First-principles data

r2SCAN run on Ti2Pt3Ga in P2/m finished: intraband plasma frequency = 3.25 eV, √⟨v_F²⟩ = 4.51 ×10⁵ m/s, λ × ρ_0 = 23.1 ×10⁻¹⁶ Ω m², minimum plasma energy ħω_p = 1.76 eV, maximum plasma frequency = 4.17 eV, resistivity–mean free path product along the best axis = 15.2 ×10⁻¹⁶ Ω m²
r2SCAN run on CuTiZr in I4mm, tetragonal finished: intraband plasma frequency = 3.37 eV, √⟨v_F²⟩ = 3.93 ×10⁵ m/s, λ × ρ_0 = 17.7 ×10⁻¹⁶ Ω m², minimum plasma energy ħω_p = 2.78 eV, maximum plasma frequency = 3.63 eV, resistivity–mean free path product along the best axis = 15.2 ×10⁻¹⁶ Ω m²
r2SCAN run on Ni5ZrP2 in Immm, orthorhombic finished: intraband plasma frequency = 3.18 eV, √⟨v_F²⟩ = 2.52 ×10⁵ m/s, λ × ρ_0 = 13.4 ×10⁻¹⁶ Ω m², minimum plasma energy ħω_p = 2.95 eV, maximum plasma frequency = 3.32 eV, resistivity–mean free path product along the best axis = 12.5 ×10⁻¹⁶ Ω m²
r2SCAN run on BiZr8 in I4/mmm, tetragonal finished: intraband plasma frequency = 2.87 eV, √⟨v_F²⟩ = 2.54 ×10⁵ m/s, λ × ρ_0 = 17.0 ×10⁻¹⁶ Ω m², minimum plasma energy ħω_p = 2.63 eV, maximum plasma frequency = 2.98 eV, resistivity–mean free path product along the best axis = 16.1 ×10⁻¹⁶ Ω m²
r2SCAN run on L21 AlVCo2 finished: intraband plasma frequency = 2.73 eV, √⟨v_F²⟩ = 3.46 ×10⁵ m/s, λ × ρ_0 = 23.2 ×10⁻¹⁶ Ω m², transport spin polarisation = 100 %
r2SCAN run on Sn16Ir4Ba3 in I4/mmm, tetragonal finished: intraband plasma frequency = 2.66 eV, √⟨v_F²⟩ = 3.81 ×10⁵ m/s, λ × ρ_0 = 29.0 ×10⁻¹⁶ Ω m², minimum plasma energy ħω_p = 2.58 eV, maximum plasma frequency = 2.80 eV, resistivity–mean free path product along the best axis = 25.3 ×10⁻¹⁶ Ω m²
r2SCAN run on Pt3Mn in Cmmm, orthorhombic finished: intraband plasma frequency = 6.10 eV, √⟨v_F²⟩ = 5.18 ×10⁵ m/s, λ × ρ_0 = 7.60 ×10⁻¹⁶ Ω m², minimum plasma energy ħω_p = 5.74 eV, maximum plasma frequency = 6.43 eV, resistivity–mean free path product along the best axis = 6.81 ×10⁻¹⁶ Ω m²
r2SCAN run on YbIrGe in Pnma finished: intraband plasma frequency = 1.76 eV, √⟨v_F²⟩ = 1.05 ×10⁵ m/s, λ × ρ_0 = 23.5 ×10⁻¹⁶ Ω m², minimum plasma energy ħω_p = 1.30 eV, maximum plasma frequency = 2.38 eV, resistivity–mean free path product along the best axis = 13.7 ×10⁻¹⁶ Ω m²